| Compound | Symmetry | Theory | Result |
|---|---|---|---|
| La3Ru | Pnma, orthorhombic | r2SCAN meta-GGA | rate of change of the top mode's frequency with pressure 0.3 cm-1/GPa; mode gamma of the highest-energy phonon 0.10; lowest mode Grüneisen parameter γi, excluding modes below 50 cm-1 -0.4; volumetric elastic modulus 37 GPa |
| KNd(SO4)2 | P-1 | r2SCAN meta-GGA | specific heat at constant volume at 298 K 0.529 kJ/(kg K) |